Computed values

compound & case & theory & kinetic energy of the Mo along the normal (at 137.67 fs) [eV] & kinetic energy of the Mo along the normal (at 176.9 fs) [eV] & kinetic energy of the Mo along the normal (at 225.93 fs) [eV] \\
\hline
initially bare Mo(110), then modified (added F: 1.2 per nm²) & recoil ejection of Mo from the surface, kick along the outward normal to the Mo atom, which has 10 Mo-Mo and 1 Mo-F bonds to the surface and lies 1.48 Å below the highest atom, 0.84 nm² cell at 0 K, one trajectory after a recoil of 8.21 eV & r2SCAN molecular dynamics & 1.03 & 0.64 & 0.43 \\